- Ca2HfTiO6 (P4/mbm): LDA (remark: doubtful: it includes the strain energy of another functional's geometry) heat of formation -3.57 eV atom⁻¹